Simulation summary

When a surface Co atom (bonded to 9 Co, and to 2 C and Co of the adsorbate; 0.3 Å above the adsorbate-free surface's top heavy atom) beside reacted CoCp2 (split into C10H8Co (on Co) and 2 × H (on Co)) on bare Co(0001) (coverage 1.19 per nm²) is calculated with r2SCAN ΔSCF on r2SCAN+rVV10 geometries (remark: its lab check passed, but had no case like this; its calibration, in a metal, may not carry over; other products may be lower; about the mean of a spin-split line), the cobalt 2p3/2 electron binding energy below the Fermi level after calibration against a single experimental peak is 778.22 eV. We ran PBEsol ΔSCF on r2SCAN+rVV10 geometries on a surface Co atom (bonded to 7 Si, and to P of the adsorbate; 0.4 Å below the adsorbate-free surface's top heavy atom) beside intact adsorbed PH3 on bare CoSi2(111), ending in a Si-Co-Si trilayer (coverage 0.91 per nm²) (remark: its lab check passed, but had no case like this; its calibration, in a metal, may not carry over) and found that its cobalt 2p3/2 electron binding energy below the Fermi level after calibration against a single experimental peak is 778.64 eV.